Computed values

formula; space group; method; result
C14H15NO2S; P-1; r2SCAN+rVV10; "bulk modulus divided by modulus of rigidity 2.31; longitudinal wave speed c_L 3.68 km/s; transverse speed of sound 1.93 km/s; Debye-averaged speed of sound 2.16 km/s; Debye temperature θ_D 305 K; minimum lattice thermal conductivity κ_min 0.95 W m-1 K-1"
Y2Al2Ge3; C2/m; DFT (r2SCAN); "modulus of rigidity (G) 35.6 GPa; Young's modulus E 92.5 GPa; ν 0.30; crystallographic density D_x 5.01 g/cm³; bulk modulus (K) 75.1 GPa; universal anisotropy 1.1"
BaV2MoO8; C2/m; r2SCAN+U shifted to the HSE06 gap; "calculated blueshift of the absorption onset from the bandgap 0.17 eV; photon energy hν at the 10 per micron onset of direct absorption 2.54 eV; direct optical absorption coefficient α at λ = 589 nm 0.10 per μm; ideal PCE at 0.5 μm absorber thickness (direct transitions only) 16.7 %"
LaY3S6; P21/m; DFT (r2SCAN); VB1–VB2 splitting 0.37 eV
La6Pt2Se3S; C2/m; r2SCAN+rVV10; "N_5d(E_F) of La in states/(eV·La atom) 0.98; N_4f(E_F) of La in states/(eV·La atom) 0.11; N_5d(E_F) of Pt in states/(eV·Pt atom) 0.12; N_4p(E_F) of Se in states/(eV·Se atom) 0.085; N_3p(E_F) of S in states/(eV·S atom) 0.060"
CaMg3Zn4; Pmma; DFT (r2SCAN); "number of electrons in occupied 3d states per Zn atom 10; E_F-referenced center of mass of the occupied Zn 3d partial DOS -7.49 eV"
Nb5S8; P312; r2SCAN+rVV10; cell volume per atom 18.5 Å^3/atom
CrRu3Si2; P4/mmm; DFT (r2SCAN); "optical reflectivity R at 450 nm 51 %; optical reflectivity R at 550 nm 52 %; optical reflectivity R at 633 nm 55 %; optical reflectivity R at 650 nm 56 %"